Simulation summary

| crystal | symmetry | case | functional | remark | electron effective mass m* [m₀] |
|---|---|---|---|---|---|
| Ba2SrTi3O9 | P4mm | +2.4% biaxial strain in the (001) plane, other dimensions held | PBEsol | - | 0.61 |
| CsRbSnF6 | P3m1, No. 156 | ε_biax = +1% in the (10-10) plane | LDA | - | 0.67 |
| CdZrN2 | R-3m, No. 166 | - | revTPSS | - | 0.82 |
| Ge5Si | Imm2, No. 44 | ε_biax = +0.75% in the (001) plane | PBEsol | doubtful: the gap is so narrow that the bands may be inverted | 0.11 |
| AlB7N8 | Imm2 | - | LDA | doubtful | 0.70 |
| Rb3Na2Br5 | I4/mmm, No. 139 | - | PBE+D3(BJ) | - | 0.37 |
| In5P3As2 | R3m, No. 160 | - | r2SCAN | - | 0.05 |
| GaAlPSb | I-4m2, No. 119 | - | PBEsol | - | 0.08 |